Calculated properties

w-BN(10-10) surface, 6.6 Å film
functional: hybrid DFT (HSE06)
calculated VBM–CBM gap: 5.45 eV
expt.: bulk BN (phase not stated): band gap = 6.4 eV (300 K, indirect)

SnSi2O6 in C2, In substituting for Sn, 1 in 4
functional: DFT (PBEsol)
substitution energy E_sub: 2.39 eV

SnGe5(11-20) surface in P3m1, 6.3 Å film, hydrogen-capped
functional: DFT (PBE)
VBM depth below vacuum: 4.67 eV

InAl5N6 in P2/m, V_Al (q = 0) (site 3 of 3), 24-atom cell, from the pure elements
functional: LAK
remark: doubtful: it includes the strain energy of another functional's geometry
E_form: 7.92 eV

MoWS4 in C2/m, freestanding sheet, 1 layer
functional: TPSS
VBM depth below vacuum: 5.85 eV

MoWSSe3 in Cm
functional: DFT (PBE)
remark: doubtful
me*: 0.57 mₑ

Ge6SeTe5 in Cm, V_Ge (q = 0) (site 2 of 6), 36-atom cell, from the pure elements
functional: DFT (r2SCAN)
E_form: 0.44 eV

GaIn2P3(010) surface in Imm2, 12.1 Å film
functional: HSE06@PBE
conduction band minimum below the vacuum level: 3.58 eV

SnPbAg(110) surface in Fmmm, 7.4 Å film
functional: DFT (PBEsol)
mean nearest-neighbor separation: 2.908 Å
vertical distance between the film's topmost and bottommost nuclei: 5.976 Å
minimum distance between any two atoms: 2.841 Å

HfSnS4 in P2/m, under +1.5% of biaxial strain in the (100) plane ({0001} on the underlying hexagonal axes)
functional: DFT (LDA)
calculated E_LUMO − E_HOMO: 0.000 eV

CaSrPBr(110) surface in P4/mmm, 6.1 Å film
functional: DFT (PBEsol)
VBM depth below vacuum: 3.57 eV

NiNbSi in P4_2/mmc
functional: MACE-MPA-0 (machine-learned potential)
volume per atom: 15.3 Å³ per atom